Simulation summary

| Crystal | Symmetry | Theory | Remark | ΔE_mix vs. R-3m Na4ZnAs2 and R-3m Na4ZnP2 [meV atom⁻¹] |
|---|---|---|---|---|
| Na4ZnAsP | R3m, #160 | SCAN | doubtful: it includes the strain energy of another functional's geometry | 1.408 |